tetragonal PbSnCdBeAs4 (I-4, No. 82)
functional: hybrid DFT (HSE06)
remark: doubtful: it includes the strain energy of another functional's geometry
energy of mixing from BeCdSn2As4 and BeCdPb2As4 in the I-42m structure: 0.393 meV/atom